First-principles data

- Zn(OH)F [Cc]: DFT-r2SCAN static k value 4.8
- KPbF3 [R3c]: G0W0 with spin-orbit coupling calculated band-gap energy 6.68 eV